First-principles data

Calculations on Ga₂HgPt₃ in P6/mmm with r²SCAN yield an energy relative to the most stable decomposition products of 42 meV per atom and an electronic DOS g(EF) of 0.29 per eV per atom. Calculations on HgCsIBr₂ in Pmm2 with r2SCAN+rVV10 yield an energy relative to the most stable decomposition products of -3 meV per atom. Calculations on In₂CdSe₄ in I4̄2m with r2SCAN+rVV10 yield an energy relative to the most stable decomposition products of -23 meV per atom. With r2SCAN+D4, we obtain for Zr₂Se₃ in Immm an energy relative to the most stable decomposition products of 55 meV per atom and an electronic DOS g(EF) of 0.45 per eV per atom. With r²SCAN, we obtain for TlBiMo2O8 in I222 an energy relative to the most stable decomposition products of -11 meV per atom. Calculations on LaBr₄O₄Cl in P1̄ with r2SCAN+rVV10 yield an energy relative to the most stable decomposition products of 266 meV per atom. Calculations on Na₂SO₄ in C2 with r²SCAN yield an energy relative to the most stable decomposition products of 71 meV per atom. With r²SCAN, we obtain for Li₂CaS₂O₈ in C2/c an energy relative to the most stable decomposition products of 29 meV per atom.